Computed values

Within RPBE, a Si dangling bond (backed by three Si, a centre of the Pb family) near the interface of Si(001)/SiO₂ system (0.9 Å into the Si from interface 1, total charge 0, reaction: Si-H + HF → Si-F + H2) (remark: one path at one site in one model; not checked against measurements) is found to have a forward barrier of 1.24 eV, a reverse barrier of 2.12 eV and a reaction energy (final less initial state) of -0.88 eV.